Simulation summary

Task: estimate the r2SCAN result for As2F12Fe (space group #122).
Answer: net magnetization 0.27 μB/atom